{"compound": "Ag3MoO3F3", "space_group": "R3", "method": "r²SCAN", "O quadrupolar coupling constant C_Q (absolute value) [MHz]": 0.679, "highest-frequency O NQR line [MHz]": 0.186, "V_zz(F) [×10²¹ V/m²]": 6.89, "η of the EFG at F": 0.48}
{"compound": "Cs3Rb2NaBr6", "space_group": "C2/m", "method": "r²SCAN+rVV10", "Na quadrupolar coupling constant C_Q (absolute value) [MHz]": 0.324, "highest-frequency Na NQR line [MHz]": 0.170}
{"compound": "Ba2LaCu2CoO7", "space_group": "Pmmm", "method": "r²SCAN+U", "La quadrupolar coupling constant C_Q (absolute value) [MHz]": 58.5, "highest-frequency La NQR line [MHz]": 12.5, "V_zz(Cu) [×10²¹ V/m²]": -9.93, "η of the EFG at Cu": 0.02, "Cu quadrupolar coupling constant C_Q (absolute value) [MHz]": 52.8, "highest-frequency Cu NQR line [MHz]": 26.4}
{"compound": "Ba2Sr4Pd", "space_group": "P2/m", "method": "r²SCAN", "Pd quadrupolar coupling constant C_Q (absolute value) [MHz]": 35.8, "highest-frequency Pd NQR line [MHz]": 9.54}
{"compound": "MgNiF₄", "space_group": "#109", "method": "r²SCAN+U", "Ni quadrupolar coupling constant C_Q (absolute value) [MHz]": 4.15, "highest-frequency Ni NQR line [MHz]": 2.08}
{"compound": "MgPtZn₂", "space_group": "#62", "method": "r²SCAN", "Zn quadrupolar coupling constant C_Q (absolute value) [MHz]": 26.7, "highest-frequency Zn NQR line [MHz]": 7.34}
{"compound": "SrLaMnTaO₆", "space_group": "#7", "method": "r²SCAN+U", "La quadrupolar coupling constant C_Q (absolute value) [MHz]": 53.6, "highest-frequency La NQR line [MHz]": 11.4, "V_zz(Mn) [×10²¹ V/m²]": 0.58, "η of the EFG at Mn": 0.94, "Mn quadrupolar coupling constant C_Q (absolute value) [MHz]": 4.61, "highest-frequency Mn NQR line [MHz]": 1.23}
{"compound": "C₁₀H₁₃BiI₂O₂", "space_group": "#15", "method": "r²SCAN+rVV10", "O quadrupolar coupling constant C_Q (absolute value) [MHz]": 11.3, "highest-frequency O NQR line [MHz]": 3.14, "V_zz(I) [×10²¹ V/m²]": 34.0, "η of the EFG at I": 0.07, "I quadrupolar coupling constant C_Q (absolute value) [MHz]": 566, "highest-frequency I NQR line [MHz]": 170}
{"compound": "MgNi₂As", "space_group": "#63", "method": "r²SCAN", "Ni quadrupolar coupling constant C_Q (absolute value) [MHz]": 7.46, "highest-frequency Ni NQR line [MHz]": 3.98, "V_zz(As) [×10²¹ V/m²]": -6.24, "η of the EFG at As": 0.56, "As quadrupolar coupling constant C_Q (absolute value) [MHz]": 47.0, "highest-frequency As NQR line [MHz]": 24.7}
{"compound": "Cu₂PdSn", "space_group": "#59", "method": "r²SCAN", "Pd quadrupolar coupling constant C_Q (absolute value) [MHz]": 51.3, "highest-frequency Pd NQR line [MHz]": 15.1, "V_zz(Sn) [×10²¹ V/m²]": 3.72, "η of the EFG at Sn": 0.57}
{"compound": "KMo₂O₂Cl₆", "space_group": "#12", "method": "r²SCAN+U+rVV10", "Mo quadrupolar coupling constant C_Q (absolute value) [MHz]": 8.65, "highest-frequency Mo NQR line [MHz]": 2.57, "V_zz(O) [×10²¹ V/m²]": -1.02, "η of the EFG at O": 0.36, "O quadrupolar coupling constant C_Q (absolute value) [MHz]": 0.634, "highest-frequency O NQR line [MHz]": 0.186}
{"compound": "BaTiGe₃O₉", "space_group": "#188", "method": "r²SCAN", "Ti quadrupolar coupling constant C_Q (absolute value) [MHz]": 2.21, "highest-frequency Ti NQR line [MHz]": 0.473, "V_zz(Ge) [×10²¹ V/m²]": 7.27, "η of the EFG at Ge": 0.67, "Ge quadrupolar coupling constant C_Q (absolute value) [MHz]": 34.4, "highest-frequency Ge NQR line [MHz]": 5.52}
{"compound": "KLiThBr₆", "space_group": "#163", "method": "r²SCAN+rVV10", "Li quadrupolar coupling constant C_Q (absolute value) [MHz]": 0.010, "highest-frequency Li NQR line [MHz]": 0.005, "V_zz(Th) [×10²¹ V/m²]": 1.45, "η of the EFG at Th": 0.00, "Th quadrupolar coupling constant C_Q (absolute value) [MHz]": 109, "highest-frequency Th NQR line [MHz]": 32.7}
{"compound": "LiHgGaCl₄", "space_group": "#12", "method": "r²SCAN+rVV10", "Ga quadrupolar coupling constant C_Q (absolute value) [MHz]": 3.49, "highest-frequency Ga NQR line [MHz]": 1.96}
{"compound": "NaBaSbSe₃", "space_group": "#14", "method": "r²SCAN+rVV10", "Ba quadrupolar coupling constant C_Q (absolute value) [MHz]": 13.8, "highest-frequency Ba NQR line [MHz]": 7.14, "V_zz(Sb) [×10²¹ V/m²]": -22.3, "η of the EFG at Sb": 0.21, "Sb quadrupolar coupling constant C_Q (absolute value) [MHz]": 292, "highest-frequency Sb NQR line [MHz]": 86.9}
{"compound": "Ta₂InB", "space_group": "#194", "method": "r²SCAN", "In quadrupolar coupling constant C_Q (absolute value) [MHz]": 386, "highest-frequency In NQR line [MHz]": 64.3, "V_zz(B) [×10²¹ V/m²]": 0.12, "η of the EFG at B": 0.00, "B quadrupolar coupling constant C_Q (absolute value) [MHz]": 0.120, "highest-frequency B NQR line [MHz]": 0.060}
{"compound": "BaPdCu", "space_group": "P-6m2", "method": "r²SCAN", "Pd quadrupolar coupling constant C_Q (absolute value) [MHz]": 123, "highest-frequency Pd NQR line [MHz]": 36.9, "V_zz(Cu) [×10²¹ V/m²]": 5.89, "η of the EFG at Cu": 0.00, "Cu quadrupolar coupling constant C_Q (absolute value) [MHz]": 31.3, "highest-frequency Cu NQR line [MHz]": 15.7}
{"compound": "Ba₈Y₄CuW₃O₂₄", "space_group": "#139", "method": "r²SCAN+U", "Cu quadrupolar coupling constant C_Q (absolute value) [MHz]": 116, "highest-frequency Cu NQR line [MHz]": 58.0}
{"compound": "BaPb₂IF₅", "space_group": "#129", "method": "r²SCAN", "I quadrupolar coupling constant C_Q (absolute value) [MHz]": 11.2, "highest-frequency I NQR line [MHz]": 3.36}
{"compound": "CaAu₂ZnAl₂", "space_group": "#164", "method": "r²SCAN", "Zn quadrupolar coupling constant C_Q (absolute value) [MHz]": 3.88, "highest-frequency Zn NQR line [MHz]": 1.16, "V_zz(Al) [×10²¹ V/m²]": 2.17, "η of the EFG at Al": 0.00, "Al quadrupolar coupling constant C_Q (absolute value) [MHz]": 7.69, "highest-frequency Al NQR line [MHz]": 2.31}
{"compound": "C18H13BrN2O", "space_group": "P-1", "method": "r²SCAN+rVV10", "Br quadrupolar coupling constant C_Q (absolute value) [MHz]": 546, "highest-frequency Br NQR line [MHz]": 273}
{"compound": "LiEuBO₃", "space_group": "#12", "method": "r²SCAN", "B quadrupolar coupling constant C_Q (absolute value) [MHz]": 2.47, "highest-frequency B NQR line [MHz]": 1.24}
{"compound": "ScPaVO6", "space_group": "C2", "method": "r²SCAN", "V quadrupolar coupling constant C_Q (absolute value) [MHz]": 4.78, "highest-frequency V NQR line [MHz]": 1.02}
{"compound": "NaBaSbS3", "space_group": "P21/c", "method": "r²SCAN+rVV10", "Ba quadrupolar coupling constant C_Q (absolute value) [MHz]": 12.2, "highest-frequency Ba NQR line [MHz]": 6.10, "V_zz(Sb) [×10²¹ V/m²]": -25.7, "η of the EFG at Sb": 0.17, "Sb quadrupolar coupling constant C_Q (absolute value) [MHz]": 338, "highest-frequency Sb NQR line [MHz]": 101}
{"compound": "kesterite Ag₂ZnGeS₄", "space_group": "#82", "method": "r²SCAN", "Ge quadrupolar coupling constant C_Q (absolute value) [MHz]": 0.114, "highest-frequency Ge NQR line [MHz]": 0.019, "V_zz(S) [×10²¹ V/m²]": 12.8, "η of the EFG at S": 0.37, "S quadrupolar coupling constant C_Q (absolute value) [MHz]": 21.5, "highest-frequency S NQR line [MHz]": 11.0}
{"compound": "BaPd₂In₉", "space_group": "#191", "method": "r²SCAN", "Pd quadrupolar coupling constant C_Q (absolute value) [MHz]": 7.61, "highest-frequency Pd NQR line [MHz]": 2.28}
{"compound": "NH₄AgWS₄", "space_group": "#82", "method": "r²SCAN+rVV10", "N quadrupolar coupling constant C_Q (absolute value) [MHz]": 0.0061, "highest-frequency N NQR line [MHz]": 0.0046, "V_zz(H) [×10²¹ V/m²]": 3.05, "η of the EFG at H": 0.01, "H quadrupolar coupling constant C_Q (absolute value) [MHz]": 0.211, "highest-frequency H NQR line [MHz]": 0.159}
{"compound": "BiPtS", "space_group": "#198", "method": "r²SCAN", "S quadrupolar coupling constant C_Q (absolute value) [MHz]": 1.73, "highest-frequency S NQR line [MHz]": 0.864}
{"compound": "CoNb₂(P₂O₇)₃", "space_group": "#14", "method": "r²SCAN+U", "Nb quadrupolar coupling constant C_Q (absolute value) [MHz]": 17.6, "highest-frequency Nb NQR line [MHz]": 2.77}
{"compound": "BaPdAsO₆", "space_group": "#149", "method": "r²SCAN", "As quadrupolar coupling constant C_Q (absolute value) [MHz]": 12.6, "highest-frequency As NQR line [MHz]": 6.28, "V_zz(O) [×10²¹ V/m²]": -9.85, "η of the EFG at O": 0.95, "O quadrupolar coupling constant C_Q (absolute value) [MHz]": 6.10, "highest-frequency O NQR line [MHz]": 1.63}
{"compound": "V₂MoCr", "space_group": "#123", "method": "r²SCAN", "Mo quadrupolar coupling constant C_Q (absolute value) [MHz]": 0.449, "highest-frequency Mo NQR line [MHz]": 0.135, "V_zz(Cr) [×10²¹ V/m²]": -1.01, "η of the EFG at Cr": 0.00, "Cr quadrupolar coupling constant C_Q (absolute value) [MHz]": 3.66, "highest-frequency Cr NQR line [MHz]": 1.83}
{"compound": "Cs2MgZnSb2", "space_group": "Ibam", "method": "r²SCAN+rVV10", "Mg quadrupolar coupling constant C_Q (absolute value) [MHz]": 1.79, "highest-frequency Mg NQR line [MHz]": 0.490, "V_zz(Zn) [×10²¹ V/m²]": 0.54, "η of the EFG at Zn": 0.65, "Zn quadrupolar coupling constant C_Q (absolute value) [MHz]": 1.59, "highest-frequency Zn NQR line [MHz]": 0.445}